Crystal & Space group & System & Method & V/N [Å^3/atom] \\
\hline
MgAl$_2$HfO$_6$ & P4/mmm & - & LAK & 9.5 \\
Ge$_5$Si$_{11}$ & Pm & under biaxial strain of -1% in the (010) plane & PBE & 21.0 \\
Heusler Co2MnGa & Fm-3m & -1.5% uniaxial strain along [110] & MACE-MPA-0 (machine-learned potential) & 11.8 \\
NbBi & I41md & +1.6% biaxial strain in the (001) plane & LAK & 24.8 \\